DFT results

InAl7N8 [Cm], substitutional cadmium on the indium site, an ordered alloy by DD-RSH-CAM => Cd–N nearest-neighbour bond length for charge +2 2.15 Å, displacement of Cd from the lattice site in charge state +2 0.02 Å, Cd–N nearest-neighbour bond length for charge +1 2.07 Å, displacement of Cd from the lattice site in charge state +1 0.09 Å, Cd–N nearest-neighbour bond length for charge 0 2.12 Å, displacement of Cd from the lattice site in charge state 0 0.09 Å